First-principles data

hydroxylated ($\bar{1}$11) face of monoclinic-phase HfO$_{2}$ bearing 2.3 terminal and 2.3 bridging OH groups per square nanometer, surface O atom (bonded to 3 Hf, and to Si of the adsorbate; 1.4 Å below the adsorbate-free surface's top heavy atom) beside intact adsorbed SiH3(NEt2), adsorbed at a surface density of 0.76 × 10¹⁴ per cm²
functional: r2SCAN ΔSCF on r2SCAN+rVV10 geometries
remark: its lab check passed, but had no case like this
BE(O 1s) relative to E$_{vac}$ of the surface prior to adsorption (single-line experimental calibration): 535.70 eV
O 1s chemical shift referenced to the substrate's own O 1s line: 0.49 eV
O 1s BE shift from the substrate line (initial-state part only): 0.16 eV
O 1s core-level shift from the substrate line (final-state part only): 0.33 eV